First-principles data

rev-vdW-DF2 on r2SCAN+rVV10 geometries run on amorphous SiC:H dielectric whose H atomic fraction is 42% (represented by Si40C44H60), reaction Si-CH3 + HCl → Si-Cl + CH4 of one molecule with one Si-CH3 bond, at one 1.89 Å bond picked for a low product, with the attacked Si bonded to 4 C, and the leaving C to 3 H and 1 Si at angles of 104°, 109° and 122° to the bond (remark: not checked against measurements; the glass is a bond-switching model) finished: relative energy ΔE of the reactant complex (free gas + empty glass = 0) = -0.31 eV